formula & space group & functional & remark & average electron effective mass [m₀] \\
\hline
magnesium lead mercury telluride (Mg$_{2}$PbHgTe$_{4}$) & P3m1 & DFT (LDA) & - & 0.14 \\
francium potassium fluoride (FrK$_{2}$F$_{3}$) & P-3m1 & DFT (PBEsol) & - & 0.40 \\
GeSnSSe & Cm & DFT (PBEsol) & - & 0.21 \\
GeScSbSe & P3m1 & DFT (LDA) & doubtful: the gap is so narrow that the bands may be inverted & 1.33 \\
HgIn2Te2Se2 & P2 & optB88-vdW & - & 0.07 \\
ordered In$_{0.5}$Ga$_{0.5}$At$_{3}$ & C2 & DFT (LDA) & doubtful & 0.10 \\
Al$_{4}$PAsSb$_{2}$ & R3m & DFT (LDA) & - & 0.17 \\
CsRbHOCl & P1 & DFT (LDA) & - & 0.41 \\
HfTeHBr & R3m & rev-vdW-DF2 & - & 0.50 \\
ordered Cd$_{0.8}$Zn$_{0.2}$S & R3m & DFT (PBEsol) & - & 0.12 \\
Na$_{4}$Au$_{2}$PBi & Amm2 & DFT (r2SCAN) & doubtful & 0.14 \\
rubidium cesium platinum carbide (RbCsPtC$_{2}$) & P3m1 & DFT (PBEsol) & - & 0.32 \\